Task: estimate the DFT-r2SCAN result for Ca<sub>2</sub>CoNi<sub>3</sub>Ge<sub>4</sub> (space group No. 115).
Answer: volume 16.1 Å³/atom

Task: estimate the r2SCAN+rVV10 result for orthorhombic cesium palladium uranium sulfide (Cs₂Pd₃US₆) (space group Fmmm, #69).
Answer: Pugh's ductility index (B/G) 2.20, v<sub>l</sub> 3.16 km/s, transverse speed of sound 1.68 km/s, average sound velocity 1.87 km/s, θ<sub>Debye</sub> 188 K and minimal lattice thermal conductivity (k<sub>min</sub>) 0.41 W/m-K

Q: What does r2SCAN+rVV10 give for BaLu<sub>2</sub>Se<sub>4</sub> (space group No. 62)?
A: The bulk elastic modulus is 60 GPa.

Q: What does DFT-r2SCAN give for MgCoRhGa (space group No. 216) (remark: metallic, and in good metals electrons carry most of the heat)?
A: The Pugh's ductility index (B/G) is 1.71, the v<sub>l</sub> is 5.54 km/s, the transverse speed of sound is 3.18 km/s, the average sound velocity is 3.53 km/s, the θ<sub>Debye</sub> is 442 K and the minimal lattice thermal conductivity (k<sub>min</sub>) is 1.2 W/m-K.

Q: What does r2SCAN+rVV10 shifted to the HSE06 gap give for ScBr<sub>3</sub> (space group No. 148)?
A: The n(E ⊥ c) at 589 nm is 2.08 and the RI at 589 nm (along c) is 2.03.

Q: What does DFT-r2SCAN give for SrLaAl<sub>3</sub>O<sub>7</sub> (space group No. 35)?
A: The unsigned quadrupole coupling constant (QCC) of La is 99.7 MHz and the highest La NQR frequency is 21.2 MHz.

Q: What does DFT-r2SCAN give for TaCo<sub>4</sub>Zn<sub>3</sub> (space group No. 139)?
A: The net spin moment is 0.00 μ_B/atom.

Task: estimate the r2SCAN+rVV10 result for Ce<sub>2</sub>H<sub>2</sub>IBr<sub>3</sub> (space group No. 156).
Answer: density of states effective mass for electrons 29 mₑ, effective density of states in the conduction band at 300 K 3.9e+21 cm^-3, energy separation to the next conduction band of the same spin 0.00 eV, DOS effective mass m*<sub>DOS</sub> (holes) 22 mₑ, effective valence band density of states (300 K) 2.7e+21 cm^-3 and ΔE to next VB (same spin) 0.00 eV

Task: estimate the DFT-r2SCAN result for YZr<sub>2</sub>N<sub>3</sub> (space group No. 164).
Answer: ε′(633 nm) -8.1 and ε″(633 nm) 1.9

Task: estimate the DFT-r2SCAN result for SrZnF<sub>4</sub> (space group No. 14).
Answer: minimum Zn–F interatomic distance 1.91 Å and minimum Sr–F interatomic distance 2.35 Å

Task: estimate the r2SCAN+rVV10 result for La<sub>5</sub>PTe<sub>5</sub> (space group No. 12).
Answer: unscreened free-electron (Drude) plasma energy 2.93 eV, unscreened plasma energy (minimum over polarisation directions) 2.57 eV, energy of the lowest plasmon mode 1.16 eV, transparency window width above the plasmon energy 0.67 eV, solar absorptance α<sub>s</sub> (opaque) 71 % and T<sub>lum</sub> (film thickness 10 nm) 64 %

Task: estimate the DFT-r2SCAN result for YbPdGa (space group Pnma).
Answer: width of the hyperbolic region 0.00 eV and average interband contribution to Im(ε) in the 800–2500 nm range 49